Calculated properties

compound & case & functional & remark & Ta 4f7/2 core-level shift with respect to the substrate line [eV] \\
\hline
bare cubic TaN(100), distorted & surface Ta atom (bonded to 5 N, and to N of the adsorbate; 0.5 Å below the adsorbate-free surface's top heavy atom) beside intact adsorbed N2, coverage 0.65 per nm² & PBEsol ΔSCF on r2SCAN+rVV10 geometries & its lab check passed, but had no case like this; the thin slab distorts; the surface is metastable, as it has a lower form; the slab is probably too thin, so it may be 0.4 eV off & -0.25 \\